First-principles data

[RPBE+D3+SOC] SnSSe, sheet (remark: doubtful): ionization energy = 6.07 eV
[HSE06@PBE] ordered Sn0.5Ge0.5O, nanosheet: ionization energy = 6.24 eV
[DFT (PBE)] ZrSn2S3Se3, nanosheet (remark: doubtful): ionization energy = 6.16 eV
[DFT-LDA] HfSSe, nanosheet (remark: doubtful): ionization energy = 5.84 eV